Calculated properties

## tetragonal V<sub>2</sub>FePd in P4/mmm, (110)-oriented surface, slab thickness = 3.8 Å
PET-OMat-S (machine-learned potential) results
surface energy per unit area: 2.28 J m-2

## rock-salt LaTe in Fm-3m, (001) surface, 13.0 Å film
PET-OMat-S (machine-learned potential) results
surface energy per unit area: 0.34 J m-2

## trigonal TiWTaC<sub>3</sub> in P3m1, (11-20)-oriented surface, slab thickness = 6.2 Å
MACE-MPA-0 (machine-learned potential) results
surface energy per unit area: 2.68 J m-2

## orthorhombic AgCuAl<sub>2</sub> in Imm2, (100)-oriented surface, slab thickness = 7.3 Å
EAM (force field) results
surface energy per unit area: 1.28 J m-2

## HfTi2N3 in P-3m1, (10-10) surface, 10.7 Å film
GGA-PBE results
surface energy per unit area: 2.45 J m-2

## trigonal Ti<sub>3</sub>CN<sub>2</sub> in P-3m1, (10-10)-oriented surface, slab thickness = 5.2 Å
GGA-PBEsol results
remark: doubtful: it includes the strain energy of another functional's geometry
surface energy per unit area: 3.31 J m-2

## orthorhombic TiVSi<sub>4</sub> in Amm2, (010)-oriented surface, slab thickness = 6.9 Å
GGA-PBEsol results
surface energy per unit area: 2.02 J m-2

## chalcopyrite zinc tin antimonide, (110)-oriented surface, slab thickness = 8.9 Å
optB88-vdW results
remark: doubtful: it includes the strain energy of another functional's geometry
surface energy per unit area: 0.59 J m-2

## monoclinic MgZn<sub>4</sub>O<sub>5</sub> in C2/m, (100)-oriented surface, slab thickness = 8.7 Å
r²SCAN results
surface energy per unit area: 2.25 J m-2

## hexagonal MgBC in P-6m2, (11-20)-oriented surface, slab thickness = 8.5 Å
PW91 results
remark: doubtful: it includes the strain energy of another functional's geometry
surface energy per unit area: 1.46 J m-2

## rock salt indium arsenide, (001)-oriented surface, slab thickness = 11.3 Å
rSCAN results
remark: doubtful: it includes the strain energy of another functional's geometry
surface energy per unit area: 0.33 J m-2
experiment: InAs (F-43m): surface energy = 0.43 J/m² (single crystal, (110) face, indentation)

## hexagonal HfGa in P-6m2, (11-20)-oriented surface, slab thickness = 7.8 Å
RPBE results
remark: doubtful: it includes the strain energy of another functional's geometry
surface energy per unit area: 1.29 J m-2

## tetragonal germanium dioxide, (100)-oriented surface, slab thickness = 8.9 Å
GGA-PBE results
remark: doubtful: it includes the strain energy of another functional's geometry
surface energy per unit area: 0.87 J m-2

## orthorhombic W<sub>2</sub>FeB<sub>2</sub> in Immm, (100)-oriented surface, slab thickness = 11.1 Å
MACE-MPA-0 (machine-learned potential) results
surface energy per unit area: 3.96 J m-2

## In2GaP2As in P3m1, (11-20) surface, 8.2 Å film
LDA results
remark: doubtful: it includes the strain energy of another functional's geometry
surface energy per unit area: 0.70 J m-2

## orthorhombic Hf<sub>2</sub>NbN<sub>3</sub> in Cmcm, (001)-oriented surface, slab thickness = 6.7 Å
r2SCAN+rVV10 results
remark: doubtful: it includes the strain energy of another functional's geometry
surface energy per unit area: 1.89 J m-2

## TiS in P-6m2, (11-20) surface, 11.4 Å film
SevenNet-0 (machine-learned potential) results
surface energy per unit area: 1.04 J m-2

## trigonal GaAlSb<sub>2</sub> in P3m1, (11-20)-oriented surface, slab thickness = 4.3 Å
GGA-PBE results
remark: doubtful: it includes the strain energy of another functional's geometry
surface energy per unit area: 0.38 J m-2

## zinc blende aluminum phosphide, (110)-oriented surface, slab thickness = 7.8 Å
MACE-MPA-0 (machine-learned potential) results
surface energy per unit area: 0.83 J m-2

## monoclinic La<sub>2</sub>PtAuAl<sub>6</sub> in Cm, (010)-oriented surface, slab thickness = 8.7 Å
GGA-PBEsol results
surface energy per unit area: 1.44 J m-2

## YInTeSe in R3m, (11-20) surface, 4.2 Å film
MACE-MPA-0 (machine-learned potential) results
surface energy per unit area: 0.35 J m-2

## CsICl2 in R-3m, (11-20) surface, 9.0 Å film
PBE+D3(BJ) results
remark: doubtful: it includes the strain energy of another functional's geometry
surface energy per unit area: 0.17 J m-2

## monoclinic Si<sub>3</sub>GeC<sub>2</sub> in Cc, (010)-oriented surface, slab thickness = 5.1 Å
PET-OMat-S (machine-learned potential) results
surface energy per unit area: 1.25 J m-2

## CuPt-ordered InAlP2 in R3m, (11-20) surface, 6.0 Å film
LDA results
remark: doubtful: it includes the strain energy of another functional's geometry
surface energy per unit area: 0.98 J m-2